First-principles data

Q: What does PET-OMat-S (machine-learned potential) give for Co3 Ni1 Ru2 (space group Pm) (remark: without LO-TO splitting)?
A: The highest zone-center phonon is 280 cm-1.

Q: What does r2SCAN meta-GGA give for Al4 Ca1 Mg1 (space group F-43m) (remark: without LO-TO splitting)?
A: The highest zone-center phonon is 388 cm-1.

Q: What does DFT (PBEsol) give for Fe1 Ni2 Ti1 (space group I4/mmm) (remark: without LO-TO splitting)?
A: The highest zone-center phonon is 289 cm-1.

Task: estimate the PET-OMat-S (machine-learned potential) result for Co1 Ni4 Si10 (space group C2/m) (remark: without LO-TO splitting).
Answer: highest zone-center phonon 395 cm-1

Q: What does PET-MAD-S 1.6 (machine-learned potential) give for Se3 Sn5 Te4 Zn2 (space group Imm2) (remark: without LO-TO splitting)?
A: The highest zone-center phonon is 224 cm-1.

Q: What does DFT (PBEsol) give for Ag3 Hg1 (space group Pm-3m) (remark: without LO-TO splitting)?
A: The highest zone-center phonon is 152 cm-1.

Q: What does DFT (PBEsol) give for Ta1 W7 (space group Immm) (remark: without LO-TO splitting)?
A: The highest zone-center phonon is 222 cm-1.

Task: estimate the MACE-MPA-0 (machine-learned potential) result for Mn2 S1 Se1 (space group I41/amd) (remark: not the ground state; without LO-TO splitting).
Answer: highest zone-center phonon 249 cm-1

Q: What does HSE06 hybrid DFT give for Ru4 W1 (space group I4/m) (remark: without LO-TO splitting)?
A: The highest zone-center phonon is 243 cm-1.

Task: estimate the PET-OMat-S (machine-learned potential) result for Ba1 Rh3 Zn2 (space group P6/mmm) (remark: without LO-TO splitting).
Answer: highest zone-center phonon 247 cm-1

Task: estimate the SevenNet-l3i5 (machine-learned potential) result for Co1 Ir1 Si1 (space group P63/mmc) (remark: without LO-TO splitting).
Answer: highest zone-center phonon 369 cm-1

Q: What does optB88-vdW give for F6 H1 Pd1 (space group C2/m) (remark: without LO-TO splitting)?
A: The highest zone-center phonon is 1298 cm-1.

Q: What does EAM (force field) give for Ag1 Co7 Ta4 (space group R-3m) (remark: without LO-TO splitting)?
A: The highest zone-center phonon is 408 cm-1.

Q: What does DFT (PBEsol) give for C1 Cd1 Hf1 Nb1 (space group P2/m) (remark: without LO-TO splitting)?
A: The highest zone-center phonon is 657 cm-1.

Q: What does N12 give for Al1 As2 In3 Sb2 (space group Pmm2) (remark: without LO-TO splitting)?
A: The highest zone-center phonon is 321 cm-1.

Q: What does MACE-MPA-0 (machine-learned potential) give for Co2 Ge1 Si2 V1 (space group P4/mmm) (remark: without LO-TO splitting)?
A: The highest zone-center phonon is 312 cm-1.

Task: estimate the PET-MAD-S 1.6 (machine-learned potential) result for Al1 Au3 P1 Sb1 (space group P21/m) (remark: without LO-TO splitting).
Answer: highest zone-center phonon 284 cm-1

Q: What does MACE-MPA-0 (machine-learned potential) give for In2 Mn1 S6 Sn2 (space group C2/m) (remark: without LO-TO splitting)?
A: The highest zone-center phonon is 284 cm-1.

Q: What does DFT (PBEsol) give for Ga1 Hf1 Pd1 Ru1 (space group F-43m) (remark: without LO-TO splitting)?
A: The highest zone-center phonon is 170 cm-1.

Task: estimate the MACE-MPA-0 (machine-learned potential) result for Br2 Cl2 Cu1 Tl2 (space group I4/mmm) (remark: without LO-TO splitting).
Answer: highest zone-center phonon 190 cm-1

Q: What does MACE-MPA-0 (machine-learned potential) give for Bi1 O6 Ru1 Sr2 (space group Fm-3m) (remark: without LO-TO splitting)?
A: The highest zone-center phonon is 664 cm-1.

Q: What does DFT (PBEsol) give for cubic Na3SbSe4 (at 4.5 GPa) (remark: without LO-TO splitting)?
A: The highest zone-center phonon is 261 cm-1.

Task: estimate the SevenNet-0 (machine-learned potential) result for Co2 Pb3 (space group P-4c2) (remark: without LO-TO splitting).
Answer: highest zone-center phonon 160 cm-1

Q: What does PET-MAD-S 1.6 (machine-learned potential) give for C2 Ge2 Pb1 (space group Ima2) (remark: without LO-TO splitting)?
A: The highest zone-center phonon is 1171 cm-1.

Q: What does BEEF-vdW give for Ir1 O10 Si4 (space group P4/ncc) (remark: without LO-TO splitting)?
A: The highest zone-center phonon is 1232 cm-1.

Q: What does DFT (PBEsol) give for Cu2NiSn (space group P4/nmm) (remark: without LO-TO splitting)?
A: The highest zone-center phonon is 233 cm-1.

Task: estimate the SevenNet-l3i5 (machine-learned potential) result for Ba2 S4 Sc1 (space group I4/mmm) (remark: without LO-TO splitting).
Answer: highest zone-center phonon 338 cm-1

Q: What does HSE06 hybrid DFT give for Ba1 Hg1 Zn2 (space group R3m) (remark: without LO-TO splitting)?
A: The highest zone-center phonon is 148 cm-1.

Q: What does MACE-MPA-0 (machine-learned potential) give for PtCo4Ni (space group P3m1) (remark: without LO-TO splitting)?
A: The highest zone-center phonon is 252 cm-1.

Q: What does r2SCAN+D3(BJ) give for C2H2N6O4 (space group P21/c) (at 4.5 GPa) (remark: without LO-TO splitting)?
A: The highest zone-center phonon is 3220 cm-1.

Q: What does DFT (PBEsol) give for In3 Na1 Sb2 Te2 (space group P-4m2) (remark: without LO-TO splitting)?
A: The highest zone-center phonon is 185 cm-1.

Task: estimate the HSE06 hybrid DFT result for Al1 B2 N1 Sb2 (space group P3m1) (remark: without LO-TO splitting).
Answer: highest zone-center phonon 862 cm-1